Simulation summary

When the (112) surface of Ta2Si (I4/mcm) is calculated with DFT-r2SCAN, the surface energy γ is 2.7 J m-2. We ran r²SCAN+rVV10 on the tetragonal Pd$_5$Cd$_3$ (100) surface (#139) and found that its surface energy γ is 1.6 J m-2. We ran r²SCAN+rVV10 on the tetragonal In$_2$PbSe (116) surface (#122) and found that its surface energy γ is 0.5 J m-2. We ran DFT-r2SCAN on the MnP-type platinum monosilicide (101) surface and found that its surface energy γ is 1.4 J m-2.